Simulation summary

compound & case & functional & remark & energy of the segregated solute minus that of the solute on a substitutional site in bulk Mo [eV] \\
\hline
magnesium solute at the Σ3[1-10](111) symmetrical tilt grain boundary in body-centered cubic molybdenum & Mo substitutional site, 2.9 Å off the boundary plane, 1 solute/0.69 nm² & DFT (r2SCAN) & this method missed its lab check & 0.16 \\
chromium at the coincidence-lattice interface of molybdenum (110) with the titanium-terminated (111) face of TiN & substituting at the Mo site of greatest compression, areal density one solute per 0.98 nm², 14:13 cell matching, rotation angle 0.8°, TiN in-plane strains of 0.2% and -2.7% & DFT (r2SCAN) & not checked against measurements; an idealized interface, with no sites tried inside the TiN & 0.01 \\